Computed values

According to DFT (r2SCAN), YPt2Cu3 (Imm2, no. 44) has a mass density of 11.73 g cm⁻³, an avg. NN distance rNN of 2.581 Å, a unit-cell parameter a of 4.814 Å, a unit cell dimension b of 5.459 Å, a cell parameter along the c axis of 7.216 Å and a mean first-shell distance at the Cu site of 2.819 Å.